DFT results

r2SCAN ΔSCF on r2SCAN+rVV10 geometries gives a surface Al atom (bonded to 3 O, and to N of the adsorbate; 0.1 Å above the adsorbate-free surface's top heavy atom) beside intact adsorbed NF3 on clean α-Al₂O₃(0001) (surface coverage 0.73 nm⁻²) (remark: its lab check passed, but had no case like this; its calibration, in a metal, may not carry over; at best metastable, as a reacted form is lower) a core-level Al 2p3/2 binding energy (from the vacuum level of the adsorbate-free surface, calibrated to one measured line) of 78.85 eV.